| Formula | System | Method | Remark | Adsorption energy for molecular (undissociated) adsorption, negative if favourable [eV] |
|---|---|---|---|---|
| a-Al₂O₃ (7.2 OH/nm²) | isopropoxodimethylaluminium adsorbed on a full inhibitor layer of (dimethylamino)trimethylsilane (bound by SiMe3(NMe2) + H* → SiC3H9* + C2H7N; 2.7 per nm²), 1.11 nm² supercell | ωB97M-V//r2SCAN+rVV10 | not checked against measurements; one patch of a glass that a learned potential made; the slab has a lower form | -1.44 |
| amorphous Si3N4 with 4.3 NH2 and 4.3 NH per nm² | MoCl5 adsorbed on a full inhibitor layer of methanesulfonic acid (bound by MeSO3H + NH2* → CH3SO3* + NH3; 3.4 per nm²), less one molecule per cell,, 1.16 nm² cell | optB88-vdW//r2SCAN+rVV10 | not checked against measurements; one patch of a glass that a learned potential made; the slab has a lower form | -1.18 |
| clean C54-TiSi₂(001) | HfCl4 adsorbed on a full inhibitor layer of ethanol (bound by EtOH → C2H5O* + H*; 5.1 per nm²), 1.57 nm² supercell | rev-vdW-DF2//r2SCAN+rVV10 | not checked against measurements; the slab has a lower form | -0.31 |
| Ru (0001), bare | (2,4-dimethylpentadienyl)(ethylcyclopentadienyl)ruthenium adsorbed on a full inhibitor layer of 3-hexyne (bound by hexyne → C6H9* + ½ H2; 3.2 per nm²), 1.57 nm² supercell | rev-vdW-DF2//r2SCAN+rVV10 | not checked against measurements | -0.61 |
| W (110), bare | SiH2I2 adsorbed on a full inhibitor layer of (dimethylamino)trimethylsilane (bound by SiMe3(NMe2) → SiC5H14N* + ½ H2; 2.0 per nm²), 1.48 nm² supercell | r2SCAN+rVV10 | not checked against measurements | -0.43 |
| Mo (110), bare | bis(tert-butylimido)bis(dimethylamido)molybdenum adsorbed on a full inhibitor layer of acetic acid (bound by AcOH → C2H3O* + O* + ½ H2; 3.9 per nm²), less one molecule per cell,, 1.54 nm² supercell | optB88-vdW//r2SCAN+rVV10 | not checked against measurements | -1.44 |
| amorphous SiO2 with 4.1 OH per nm² | tetrakis(dimethylamido)zirconium adsorbed on a full inhibitor layer of acetic acid (bound by AcOH + OH* → C2H3O2* + H2O; 3.4 per nm²), 1.45 nm² cell | optB88-vdW//r2SCAN+rVV10 | not checked against measurements; one patch of a glass that a learned potential made; the slab has a lower form | -1.29 |
| a-HfO₂ (6.7 OH/nm²) | MoCl5 adsorbed on a full inhibitor layer of aniline (bound by aniline + OH* → C6H6N* + H2O; 4.2 per nm²), 1.19 nm² supercell | r2SCAN+rVV10 | not checked against measurements; one patch of a glass that a learned potential made; the adsorbed precursor is ionized, so this holds only at about one per cell | -0.94 |
| amorphous TiO2 with 4.1 OH per nm² | tetrakis(dimethylamido)hafnium adsorbed on a full inhibitor layer of ethanol (bound by EtOH + OH* → C2H5O* + H2O; 4.1 per nm²), less one molecule per cell,, 1.46 nm² cell | r2SCAN+rVV10 | not checked against measurements; one patch of a glass that a learned potential made | -1.78 |
| Cu (111), bare | tricarbonyl(trimethylenemethane)ruthenium adsorbed on a full inhibitor layer of aniline (bound by aniline → C6H6N* + ½ H2; 5.4 per nm²), 1.48 nm² supercell | optB88-vdW//r2SCAN+rVV10 | not checked against measurements | -0.46 |
| Pt (111), bare | (1-ethyl-1,4-cyclohexadiene)(ethylbenzene)ruthenium adsorbed, 1.07 nm² supercell | RPBE//r2SCAN+rVV10 | not checked against measurements; crowded by its periodic images; its electronic state is in doubt; the adsorbed molecule has a nearly broken bond | 0.54 |
| a-Ta₂O₅ (4.7 OH/nm²) | trimethoxy(propyl)silane adsorbed, 1.27 nm² supercell | optB88-vdW//r2SCAN+rVV10 | not checked against measurements; one patch of a glass that a learned potential made; the slab has a lower form | -1.71 |